Simulation summary

With r2SCAN meta-GGA, we obtain for Li1 Mg2 Ni3 (P63/mmc, No. 194) a volumetric mass density of 4.86 g/cc, a decomposition energy ΔE_d (compound minus competing phases) of 45 meV per atom, a cohesive energy of 3.25 eV per atom and a total DOS at the Fermi energy of 0.67 per eV per atom.

With r2SCAN meta-GGA, we obtain for Na2Ba4C12H7 (P-3m1, No. 164) a volumetric mass density of 3.46 g/cc, a decomposition energy ΔE_d (compound minus competing phases) of 7 meV per atom, a cohesive energy of 5.01 eV per atom and a total DOS at the Fermi energy of 0.13 per eV per atom.

Measurements on MgAl2O4 (Fd-3m) find a density of 3.6 g/cm³ (spinel, 296 K) and a cohesive energy of 6.101 eV per atom. With r2SCAN+rVV10, we obtain for MgAl2O4 spinel (Fd-3m) a volumetric mass density of 3.59 g/cc, a decomposition energy ΔE_d (compound minus competing phases) of -33 meV per atom and a cohesive energy of 6.26 eV per atom.

With r2SCAN+rVV10, we obtain for Th3Co3Sb4 (I-43d) a volumetric mass density of 10.24 g/cc, a decomposition energy ΔE_d (compound minus competing phases) of 56 meV per atom, a cohesive energy of 5.25 eV per atom and a total DOS at the Fermi energy of 0.88 per eV per atom.